First-principles data

Calculations on Nb3Ta5N12 (Pm) with GAM (remark: doubtful: it includes the strain energy of another functional's geometry) yield a ΔH_mix relative to Ta2N3 (Pnma) and Nb2N3 (Pnma) of -10.81 meV/atom.